r2SCAN meta-GGA gives an O atom (bonded to 1 In, 1 Ga and 1 Zn; to 2 In, 1 Ga and 1 Zn without the defect; 1.90 Å from the defect) at an O vacancy (charge +2; the missing O was bonded to 2 In, 1 Ga and 1 Zn; nearest metals In at 2.0 Å, Zn at 2.0 Å, In at 2.4 Å, Ga at 2.6 Å and Ga at 3.6 Å) in In-Ga-Zn oxide (amorphous, 2:3:1 metal atomic ratio) (remark: such values missed their lab check; a learned potential made the glass) a quadrupole coupling C_Q of ¹⁷O of 3.94 MHz and a field-gradient asymmetry η of 0.60. r²SCAN molecular dynamics predicts that one impact of a neutral 50 eV Ar atom on β-phase Si₃N₄(0001) with NH₂ at 6.0 and NH at 6.0 per nm², following replacement of 6.0 NH₂ per nm² with Cl (incident along the normal, on a line that passes 0.08 Å from H 0.7 Å above the top and 0.49 Å from N 0.1 Å below the top, slab at 0 K) (remark: not checked against measurements; a longer run might end differently; one trajectory, not a mean) has a number of the slab's bonds left broken (between the atoms that remain, after relaxing) of 1 and a number of new bonds in the slab (between the atoms that remain, after relaxing) of 3. rev-vdW-DF2 gives Si₃H₈ adsorbed on Ni-terminated δ-Ni₂Si(100) (axes b < a < c) precovered with 2.9 CH₂CHCH₂ per nm² (1.05 nm² cell) (remark: the layer rearranges into a higher form than its reference, and a lower one may exist; an adsorbate has partly split; it may split as it lands) a shortest bond from adsorbate Si to surface Ni of 2.25 Å, a shortest bond from adsorbate H to surface Ni of 1.56 Å, a longest Si-H bond length within the adsorbate of 1.76 Å and a longest Si-Si bond length within the adsorbate of 2.77 Å. optB88-vdW//rev-vdW-DF2 gives Ni(C₂H₄)Cl(a) → NiCl(a) + C₂H₄(a) on the nickel (111) surface (remark: the same calculation in rev-vdW-DF2 missed its lab check) an activation barrier from the adsorbed reactant of 0.51 eV. r2SCAN meta-GGA predicts that Ta replacing Al at the (112)[11̄0] STGB in θ-CuAl₂ (substituting for Al 0.9 Å from the boundary plane, one solute atom per 0.83 nm²) (remark: not checked against measurements) has a segregation energy from a substitutional site in bulk CuAl2 (negative if bound) of -0.50 eV. r²SCAN+rVV10//rev-vdW-DF2 predicts that HCOOH(a) → HCOO(a) + H(a) on Ru(0001) precovered with 1.3 hexafluoroacetylacetonato ligands/nm² (1.59 nm² cell, hfac: hexafluoroacetylacetonate) (remark: not checked against measurements; an adsorbed state may be short-lived) has a reaction energy (each species adsorbed separately) of -1.07 eV. ωB97M-V//ωB97X-D3(BJ) gives the abstraction reaction of Al(CH₃CH(CH₃)O)(CH₃)₂ with H in the gas phase, yielding Al(CH₃C(CH₃)O)(CH₃)₂ and H₂ a reaction enthalpy at 298 K of -45.5 kJ/mol, a Gibbs energy of reaction at 100 °C and 1 bar of -53.9 kJ/mol, a Gibbs energy of reaction at 200 °C and 1 bar of -56.4 kJ/mol, a Gibbs energy of reaction at 300 °C and 1 bar of -59.1 kJ/mol and a Gibbs energy of reaction at 400 °C and 1 bar of -61.8 kJ/mol. r²SCAN+rVV10 predicts that BF3 adsorbed on bare wurtzite ZnO(10-10) (coverage 0.75 per nm², intact) has a deformation energy of the surface of 0.43 eV, a deformation energy of the adsorbate of 1.89 eV, an interaction energy of the deformed adsorbate and surface of -4.22 eV, a nonlocal dispersion term of the adsorption energy of -0.21 eV, a zero-point energy change on adsorption of 0.02 eV and a highest harmonic wavenumber of the adsorbate of 1203 cm-1. r²SCAN+rVV10 predicts that the ligand transfer O* + Hacac → O-H* + acac*, which hands acac to a top Cu atom (originally bonded to 3 O) on bare (111) facet of CuO (1.39 nm² cell) (remark: r2SCAN+rVV10 distorts this crystal's cell) has a length of the new O-Cu bond in the product of 1.96 Å and a length of the new H-O bond in the product of 1.00 Å. rev-vdW-DF2 gives MoO₂I₂(a) → MoO₂I(a) + I(a) on the Mo(110) surface with a preadsorbed zinc density of 14.3 atoms/nm² (1.12 nm² cell) (remark: this method missed its lab check on clean surfaces' barriers; an adsorbed state may be short-lived; it may split as it lands) an activation barrier from the adsorbed reactant of 0.03 eV. r2SCAN meta-GGA predicts that La on Hf's site next to interstitial Cu in monoclinic HfO2 (P21/c) (charge -2, atom: O with 1 Cu at 2.00 Å, 2 Hf at 2.07 to 2.13 Å, 1 La at 2.43 Å and 1 O at 2.59 Å, 2.0 Å from the defect) has a Bader charge of O (ground state) of -1.26 e and a change in the Bader charge of O (from the perfect crystal) of 0.04 e. HSE06 hybrid DFT predicts that a defect pair of gallium substituting for aluminum and germanium substituting for aluminum in sapphire (alumina) (charge 0, spin 1/2, about C3 symmetry, nucleus: O with 2 Al at 1.84 to 1.85 Å, 1 Ga at 2.05 Å and 1 Ge at 2.12 Å, 2.12 Å from the atom with the most spin, mean of 3 alike) (remark: this charge is never the stable one) has a net p spin on the atom (in its PAW sphere) of 0.048 electrons. rev-vdW-DF2 predicts that the transition state for diffusion of Cl into the Si-terminated hexagonal MoSi2(10-11) surface (1.4 Cl atoms/nm², between its most stable site on the surface and that up to 2.15 Å deep) (remark: the saddle leads to a state with a displaced host atom) has a largest displacement of a host atom of 1.00 Å and a strain energy of the host lattice of 4.68 eV. r2SCAN meta-GGA gives a Zn atom (bonded to 4 O; 2.63 Å from the defect) at an O vacancy holding two H (charge 0; as two H on metals; the missing O was bonded to 1 Ga and 3 Zn; nearest metals Zn at 1.7 Å, Zn at 2.0 Å, Ga at 2.3 Å, Zn at 2.9 Å and Ga at 3.2 Å) in In-Ga-Zn oxide (amorphous, 1:3:2 metal atomic ratio) (remark: not checked against measurements; a learned potential made the glass; with the core hole its sign may differ) an initial-state Zn 1s binding-energy shift (relative to its element's mean in the defect-free film) of 0.32 eV and an initial-state Zn 1s binding-energy shift (relative to the same atom without the defect) of 0.40 eV. HSE06 hybrid DFT predicts that Al on Si's site next to Zr on Si's site in alpha-quartz SiO2 (P3221) (in its lowest form at each charge) (remark: the pair may not be bound; not checked against measurements) has a relaxation volume (charge -1, Fermi level at the valence band top) of 31.6 Å³, a relaxation volume (charge -1, Fermi level at the conduction band bottom) of 14.7 Å³, a slope of the formation energy with tensile biaxial strain in the (001) plane (charge -1, Fermi level at the valence band top) of -125 meV/%, a slope of the formation energy with tensile strain under uniaxial stress along [100] (charge -1, Fermi level at the valence band top, minimum over orientations) of -87 meV/% and a slope of the formation energy with tensile strain under uniaxial stress along [100] (charge -1, Fermi level at the valence band top, maximum over orientations) of -17 meV/%. ωB97M-V/SMD//B3LYP-D4 gives the first intermediate in the aqueous cleavage of the B-N bond of B(NH2)2-NHB(NH2)2 (a cluster model of boron nitride) by water (3 further explicit waters, in pure water, associative path; at this point: adduct) a B-N Wiberg bond order (bond to the leaving group) of 0.85, an intrinsic atomic orbital charge on the central B of 0.78 e, an intrinsic atomic orbital charge on the leaving N of -0.87 e and a B-O Wiberg bond order (new bond) of 0.81.